Computed values

1. Hf2SiPTe2 in P-4m2: SCAN (remark: doubtful: it includes the strain energy of another functional's geometry) formation enthalpy -0.84 eV per atom
2. Sc2TeS in P63/mmc: r²SCAN formation enthalpy -1.79 eV per atom
3. BaCa2La in P4/mmm: PET-OMAD-S (machine-learned potential) formation enthalpy 0.13 eV per atom
4. ZrTi2RuN4 in R3m: HSE06 (remark: doubtful: it includes the strain energy of another functional's geometry) formation enthalpy -1.25 eV per atom
5. TlHSe in Pm: rev-vdW-DF2 formation enthalpy -0.15 eV per atom
6. Ru3Al5 in P-6m2: HSE06 formation enthalpy -0.46 eV per atom
7. CuTe2S in Cm: r²SCAN formation enthalpy -0.01 eV per atom
8. ordered Sn0.6Si0.4 in Imm2: r²SCAN formation enthalpy 0.15 eV per atom